Task: estimate the DD-PBE0 on HSE06 geometries result for W on Hf's site next to interstitial O in HfZrO4 (Pc) (polar orthorhombic phase, Hf and Zr in alternate (001) planes, charge -1, spin 1/2, about C1 symmetry, nucleus: Zr with 7 O at 2.05 to 2.28 Å, 3.48 Å from the atom with the most spin).
Answer: local spin population from Voronoi analysis 0.009 electrons

Task: estimate the DD-PBE0 on HSE06 geometries result for the Cu-Si pair (Cuᵢ–Si_Hf) in monoclinic hafnium oxide (#14) (charge +2, spin 1/2, about C1 symmetry, nucleus: Hf with 7 O at 2.04 to 2.26 Å, 3.97 Å from the atom with the most spin).
Answer: local spin population from Voronoi analysis 0.003 electrons

Q: What does HSE give for the Mg-C pair (Mg_Si–C_Si) in 4H-silicon carbide (4H polytype, charge -1, spin 1/2, on the quasi-cubic site of Si and the quasi-cubic site of Si, about C1 symmetry, nucleus: Si with 4 C at 1.86 to 1.93 Å, 1.93 Å from the atom with the most spin, mean of 2 alike)?
A: The local spin population from Voronoi analysis is 0.005 electrons, the s contribution to the site's PAW-sphere spin magnetisation is -0.003 electrons, the p-orbital spin population in the atom's PAW sphere is -0.008 electrons and the d contribution to the site's PAW-sphere spin magnetisation is 0.009 electrons.

Task: estimate the r²SCAN on HSE06 geometries result for the Se-Sb pair (Se_Si–Sb_Si) in silicon (charge 0, spin 1/2, about C3v symmetry, nucleus: Se with 3 Si at 2.42 Å, part of the defect, 2.42 Å from the atom with the most spin) (remark: probably depends on the cell's size).
Answer: local spin population from Voronoi analysis 0.022 electrons